Computed values

r2SCAN molecular dynamics run on Si(100)-(2×1), with one OH and one H on each dimer, and every OH on the same side of the row, then modified (OH replaced by Cl: 0.8 per nm²), recoil ejection of Cl from the surface, kick along the outward normal to the Cl atom, which has 1 Cl-Si bond to the surface and lies 0.14 Å below the highest atom, 1.18 nm² cell at 0 K, one trajectory after a recoil of 4.953 eV finished: net upward shift of the chlorine atom 10.3 fs into the trajectory = 0.52 angstrom, net upward shift of the chlorine atom 22.3 fs into the trajectory = 1.03 angstrom, net upward shift of the chlorine atom 35.8 fs into the trajectory = 1.52 angstrom, net upward shift of the chlorine atom 53.8 fs into the trajectory = 2.03 angstrom, net upward shift of the chlorine atom 74.8 fs into the trajectory = 2.52 angstrom